LAK + Landauer transport gives the [1-10]-axis Σ11 (332) symmetric tilt CSL boundary with magnesium solute atoms in body-centred cubic molybdenum (dopant on Mo site, 1.07 dopant atoms/nm²) (remark: the same calculation in r2SCAN missed its lab check on pure metals' clean boundaries; may not be converged) a specific resistance added to the clean boundary's of 0.019 fΩ m², a specific resistance of 0.976 fΩ m², a mean electron reflection probability of 53.0 % and a Landauer conductance per area of 0.5435 ×10¹⁵ S/m².